## Sc2AgCu [Cmcm, No. 63]
HISS results
D(E) averaged from about 0.2 eV below to about 0.2 eV above E_F: 0.498 states/eV per atom